Computed values

With HSE06 on r2SCAN+rVV10 geometries, we obtain for Lu-doped layered hexagonal AlN (33.3% of cation sites, layers held flat) (stress-free, one quasi-random Al32Lu16N48 cell) (remark: this method missed its lab check) a calculated band gap (counting any defect levels) of 2.69 eV.
Calculations on a Si dangling bond (backed by two Si and one O) near the interface of Al-doped HfO2/SiO2 on Si(001) (0.6 Å into the Si from interface 1, the upper (001) face of Si against SiO2) with DFT-r2SCAN (remark: one site in one model; the same calculation in HSE06 failed its lab check) yield a transition level above valence band of Si (+1/0) of 0.07 eV.
With DFT-PBEsol, we obtain for rutile TiO2 with 2 Al for Ti and 1 O vacancy in 16 formula units (lowest arrangement found, (110) film strained 50% of the way to the lattice of MoO2, space group Cm, the ideal rutile cell's axes a ≤ b, single domain at 0 K and fixed strain) (remark: the same calculation in r2SCAN+rVV10 missed its lab check; the rutile cell can't hold a distortion that may lower it; for one orientation of the dopants; the cell is polar, so this may be a frozen ferroelectric's response; undoped rutile TiO2 comes out much too soft) a mean static permittivity of 145, a static permittivity normal to the film of 73.3, a static permittivity along a of 135, a static permittivity along b of 135 and a static permittivity along c of 164.
Calculations on a short-circuited Mo(110)/wurtzite AlN(0001)/Mo(110) capacitor (8 cation planes thick, bcc Mo strained to fit the film, abrupt single-domain model, polarized from bottom to top, with one N moved from the film's outermost layer into the electrode at the bottom interface, one per 42 Å², neutral cell, planes counted from the interface that the polarization points away from) with r2SCAN+rVV10 (remark: not checked against measurements) yield a mean cation Bader charge in cation plane 7 of 2.39 e and a mean cation Bader charge in cation plane 8 of 2.14 e.
Calculations on the reaction HF(g) → F(surface) + 1/2 H2(g) on F-adsorbed diamond(100) (θ = 11.9 F/nm², clean starting surface: 2×1, symmetric dimers) (1.01 nm² cell) with r2SCAN+rVV10 (remark: this method missed its lab check on metals; r2SCAN+rVV10's magnetism here may be an artefact) yield a mean reaction energy (from zero up to this coverage) of -1.06 eV.
With optB88-vdW//rev-vdW-DF2, we obtain for the reaction Co(iPr-dad)* → Co(CH3CH(CH3)NCHCHNC(CH3)CH3)* + H* on Al/Co-terminated CoAl(110) (iPr-dad: 1,4-diisopropyl-1,4-diazabutadiene) (remark: the same calculation in rev-vdW-DF2 missed its lab check) an activation barrier from the adsorbed reactant of 0.15 eV.
With optB88-vdW//rev-vdW-DF2, we obtain for Al(acac)I adsorbed on Al/Ir-terminated IrAl(110) (acac: acetylacetonate) (remark: the same calculation in rev-vdW-DF2 missed its lab check) a formation energy (against Al(s), CH4(g), H2O(g), HI(g) and H2(g)) of -0.24 eV.
With DD-r2SCAN, we obtain for the Pt_Hf defect in ordered Hf₀.₅Zr₀.₅O₂ (Pc, #7) (net spin 0 μB at charge -2 and 1 μB at charge -3, in a metastable form at charge -3) (remark: one charge is never the lowest (negative U); the host also self-traps holes; such barriers missed their lab check, and real ones can be far lower) a Marcus capture barrier (hole capture at charge -3) of 2.28 eV.
With ωB97M-V//r2SCAN+rVV10, we obtain for the reaction Zn* + 2 Cl* + 2 CH4(g) → Zn vacancy + Zn(CH3)2(g) + 2 HCl(g) at a top Zn atom (originally bonded to 4 Cl) on δ-ZnCl₂ (100) slab (1.82 nm² cell) (remark: r2SCAN+rVV10 missed its lab check on which materials etch) an overall reaction energy per atom removed of 5.58 eV.
With r2SCAN on r2SCAN+rVV10 geometries, we obtain for an unsupported w-ZnO(101̄0) film (P6_3mc, 4 cation layers) (bare) (remark: not checked against measurements) a surface energy (mean of both faces) of 1.12 J/m², an energy relative to the bulk wurtzite (P63mc) phase of 292.5 meV per cation and a magnitude of the difference between its faces' vacuum levels of 0.01 eV.
Calculations on Be,O-codoped wurtzite GaN with 2.08% of the cation sites occupied by Be and 2.08% of the anion sites by O (stress-free, one quasi-random Ga47BeN47O cell, single domain) with DFT-r2SCAN (remark: not checked against measurements) yield an elastic constant C11 of 352 GPa, an elastic constant C12 of 127 GPa, an elastic constant C13 of 93 GPa, an elastic constant C33 of 397 GPa and an elastic constant C44 of 96 GPa.
Calculations on the Cl_O defect in a-In-Ga-Zn-O with a cation ratio of In:Ga:Zn = 3:2:1 (at an O site originally bonded to Ga at 1.89 Å, Zn at 1.94 Å, In at 2.18 Å, In at 2.49 Å, Fermi level at the conduction band minimum, against ½Cl2 and ½O2) with DFT-HSE06 (remark: a learned potential made the glass; not checked against measurements; one site in one model) yield a formation energy (charge +1) of 1.97 eV and a formation energy (charge -1) of 4.57 eV.
Calculations on (dimethylamino)trimethylsilane adsorbed on bare Mo(110) (1.12 nm² cell, gas at 10 Pa) with transition-state theory on optB88-vdW//r2SCAN+rVV10 (remark: not checked against measurements) yield a log10 of the equilibrium fractional coverage by the intact molecule, ignoring reactions (250 °C) of -3.6.
With rev-vdW-DF2, we obtain for the reaction cyclo[CH(SiCl3)CHCHCHCH]* → (Cp)* + SiCl3* on Si-terminated NbSi2(10-12) (remark: this method missed its lab check) an activation barrier from the adsorbed reactant of 1.44 eV and an energy of the transition state relative to the gas-phase reactant of 0.05 eV.
With PBEsol on r2SCAN geometries, we obtain for Cu substituting for Ru at the (110) antiphase boundary in intermetallic RuAl (Pm3̄m, #221) (with a shift of 1/2[1-11], after sliding sideways from the ideal structure) (remark: not checked against measurements) a segregation energy (on the site nearest the fault plane, negative if bound) of 0.425 eV and a segregation energy (on the lowest site near the fault, negative if bound) of -0.011 eV.
With RPBE + defect scattering theory, we obtain for the Nᵢ defect in intermetallic Al₃Hf (I4/mmm, #139) (D022 structure) (remark: not checked against measurements) a residual resistivity in the dilute limit (averaged over directions) of 10.1 μΩ cm per at.%.
Calculations on a T-phase (P4mm) BaTiO₃ (001) layer between two grounded Rh (001) contacts (16 cation planes thick, ending in TiO2 below and BaO above, fcc Rh strained to fit the film, abrupt single-domain model, polarized toward the top interface, at the interface that the polarization points away from) with r2SCAN+rVV10 (remark: not checked against measurements) yield a distance from the film's outermost cations to the electrode's first plane of 2.12 Å, a buckling of the electrode's first plane of 0.00 Å, a Bader charge of the nearer half of the electrode of 1.03 e/nm², a mean Bader charge of the film's outermost O of -1.16 e and a greatest height of the film's O beyond its outermost cations of 0.09 Å.
Calculations on a Ga atom (bonded to 4 O at 1.81 to 1.91 Å) (the 3rd highest in coupling of 3 such) in low-density non-crystalline InGaZnO₄ (mass density 4.75 g/cm³) (defect-free, quenched sample 6) with DFT-r2SCAN (remark: such values missed their lab check; a learned potential made the glass) yield a quadrupole coupling C_Q of ⁷¹Ga of -15.4 MHz and a field-gradient asymmetry η of 0.72.
With optB88-vdW//rev-vdW-DF2, we obtain for the reaction Al(iPr-amd)* → Al* + iPr-amd* on Cu(111) (iPr-amd: N,N'-diisopropylacetamidinate) (remark: this method puts whole depositions too far uphill) a reaction energy (each species adsorbed separately) of 1.81 eV.
With harmonic transition-state theory on r2SCAN+rVV10//rev-vdW-DF2, we obtain for the reaction Al(C2H5)3* + ScBr3* → Al(C2H5)3Br* + ScBr2* on Al/Sc-terminated Al3Sc(111) (remark: the same calculation in rev-vdW-DF2 missed its lab check on barriers; the saddle is only one stage's, and another may be higher; DFT didn't follow the whole path) a log10 of the forward rate constant in s⁻¹ (200 °C, per site at unit coverages) of -4.0, a log10 of the forward rate constant in s⁻¹ (300 °C, per site at unit coverages) of -1.3, a log10 of the forward rate constant in s⁻¹ (400 °C, per site at unit coverages) of 0.6 and a log10 of the backward rate constant in s⁻¹ (300 °C, per site at unit coverages) of 8.0.
Calculations on the etch step F2(g) → F (on the site's neighbour Ge and a further Ge) + F (on the site's own Ge), with the surface's Ge-Ge parted (the first reaction of F2 near the Ge-Ge back bond of (*Ge)3GeF) on H-terminated Ge(111) (one H per surface Ge atom) (1.25 nm² cell) with r2SCAN+rVV10 (remark: not checked against measurements) yield a reaction energy (from the separated reactants to the product) of -4.69 eV.
Calculations on the bond scission of adsorbed SiHF₃ that gives SiHF₂* and F* on tungsten (110) with RPBE//rev-vdW-DF2 (remark: it probably has a faster way to split; the saddle is mainly another motion than the bond's breaking; the reactant is unbound in this method, so this means little) yield an activation barrier from the adsorbed reactant of 0.62 eV.
With r2SCAN+rVV10, we obtain for the reaction O-H* + MoO2Cl2 → O-MoO2Cl* + HCl at a full inhibitor layer of 1,3-dimethylimidazol-2-ylidene (bound by IMe + H* → C5H9N2*; 0.7 per nm²) on amorphous SiO2 with 4.1 OH per nm² (1.45 nm² cell) (remark: one patch of a glass that a learned potential made; the slab has a lower form) a Bader charge of the reacting H atom at the transition state of 0.50 e, a Bader charge of the reacting Mo atom at the transition state of 2.59 e and a Bader charge of the reacting Cl atom at the transition state of -0.58 e.
Calculations on the gas-phase reaction GaCl3(NH3) → GaCl3 + NH3 with a collision-limit estimate on ωB97M(2)//PBE0-D3(BJ) (remark: not checked against measurements) yield a log10 of an upper bound on the high-pressure rate constant in s⁻¹ (200 °C) of 3.0, a log10 of an upper bound on the high-pressure rate constant in s⁻¹ (300 °C) of 5.5 and a log10 of an upper bound on the high-pressure rate constant in s⁻¹ (400 °C) of 7.2.